rhombohedral NaAgTa2O6 (space group #146) (under an applied pressure of 2 GPa) was studied in HSE06@PBE, where its computed Eg equals 3.9 eV.
LiPF6 (space group R-3) (+2% biaxial strain in the (0001) plane) was studied in DFT-PBEsol, where its conduction-band effective mass equals 0.82 m_0.
cubic MoFe2Al (space group #225) was studied in revPBE (remark: not the ground state), where its magnetization M equals 0.2 μ_B/atom.
Within rev-vdW-DF2, Ni2SSe (space group P3m1) is found to have a crystallographic density Dx of 5.707 g/cc, a mean nearest-neighbour (NN) spacing of 2.226 Å, a lattice parameter a of 3.610 Å, a c of 17.67 Å and an average first-shell bond length around the Ni site of 2.275 Å.